DFT results

r2SCAN+rVV10 run on (001)-oriented SrRuO3/P4mm-PbTiO3/SrRuO3 heterostructure with SrO-terminated electrodes under short-circuit boundary conditions, 9 cation planes thick, ending in TiO2, cubic perovskite SrRuO3 strained to fit the film, abrupt single-domain model, polarity named as it started, at the interface that the polarization points away from (remark: not checked against measurements; the film lost most of its polarization as it relaxed) finished: areal density of Ti(film)–Sr(electrode) contacts = 26.6 per nm², d_min(Ti_film–Sr_electrode) = 3.36 angstrom, average Ti(film)–Sr(electrode) contact distance = 3.36 angstrom, areal density of Pb(film)–Sr(electrode) contacts = 6.6 per nm², d_min(Pb_film–Sr_electrode) = 3.92 angstrom, average Pb(film)–Sr(electrode) contact distance = 3.92 angstrom